compound & symmetry & system & method & remark & result \\
\hline
GeSi2 & I41/amd & at 1.5 GPa & TASK & - & calculated bandgap 0.85 eV \\
VRu2Si & Fm-3m & at 10 GPa & DFT (r2SCAN) & not the ground state & unit-cell parameter a 5.834 Å; ρ 9.408 g/cm^3; average nearest-neighbour interatomic distance 2.526 Å; shortest V nearest-neighbour distance 2.526 Å; maximum first-shell V–neighbour separation r_max 2.526 Å; relative change in volume ΔV/V0 -3.288 % \\
Ta4CoCuAl4 & Amm2 & - & DFT (r2SCAN) & - & minimum optical phonon frequency ω_min at the Γ point (imaginary modes negative) 89.59 1/cm \\
ZrNbMoP3 & R3 & - & hybrid DFT (HSE06) & - & calculated bandgap 0.00 eV \\
HfScInAl & I4/mmm & - & hybrid DFT (HSE06) & - & E_form -0.36 eV atom⁻¹ \\
PbZn4Se2Te3 & R3m & - & rev-vdW-DF2 & doubtful: it includes the strain energy of another functional's geometry & E_form -0.42 eV atom⁻¹ \\
TaMoN2 & Pmma & - & MACE-MPA-0 (machine-learned potential) & - & atomic volume 10.5 Å^3/atom \\
GeH3Cl & Cmc21 & at 6 GPa & GW (G0W0@HSE06) & - & calculated direct band gap 7.400 eV \\
Mn2InGa & P4/mmm & on the lattice of Ti2InGa & DFT (LDA) & - & D(E) averaged from about 0.2 eV below to about 0.2 eV above EF 0.707 states/eV per atom; Fermi velocity averaged over the Fermi surface 3.225 10⁵ m/s; spin polarisation near the Fermi level -22.23 %; maximum local spin moment 2.915 μ_B \\
Zr3O & R-3c & - & PET-MAD-S 1.6 (machine-learned potential) & - & minimum optical phonon frequency ω_min at the Γ point (imaginary modes negative) 107.2 1/cm \\
Pt2AgGa2 & P-3m1 & - & SCAN & doubtful: it includes the strain energy of another functional's geometry & E_form -0.47 eV atom⁻¹ \\
Sc3Co6In2Ga & C2/m & - & DFT (r2SCAN) & - & ρ 7.757 g/cm^3; average nearest-neighbour interatomic distance 2.585 Å; unit-cell parameter a 8.749 Å; cell parameter along the b axis 5.920 Å; lattice parameter c 6.719 Å; β angle of the conventional unit cell 104.3 ° \\